Formula & Space group & Theory & Remark & Result \\
\hline
Lu4OSb2 & I4/mmm & MACE-MPA-0 (machine-learned potential) & doubtful: it relaxed to a cell whose proportions differ from the given one's by over 8% & Hill-averaged shear modulus GH 12.36 GPa; VRH Young's modulus 35.20 GPa; C11 112.0 GPa; C12 54.17 GPa; C13 55.40 GPa; C33 150.5 GPa \\
C8NbSi7 & R3m & SevenNet-l3i5 (machine-learned potential) & - & Hill-averaged shear modulus GH 102.6 GPa; VRH Young's modulus 262.2 GPa; C11 364.8 GPa; C12 133.5 GPa; C13 92.17 GPa; C33 408.2 GPa \\
Mn2OTe & Pmm2 & PET-OMat-S (machine-learned potential) & doubtful: it relaxed to a cell whose proportions differ from the given one's by over 8% & Hill-averaged shear modulus GH 24.84 GPa; VRH Young's modulus 65.55 GPa; isotropic Poisson ratio (VRH) 0.319; vL (polycrystal) 4.336 km s⁻¹; polycrystalline shear wave velocity 2.233 km s⁻¹; Debye temperature from elastic constants 269.3 K \\
InN6Sc4Y & P4mm & PET-OMat-S (machine-learned potential) & - & Hill-averaged shear modulus GH 118.8 GPa; VRH Young's modulus 289.3 GPa; C11 364.5 GPa; C12 65.20 GPa; C13 104.9 GPa; C33 265.4 GPa \\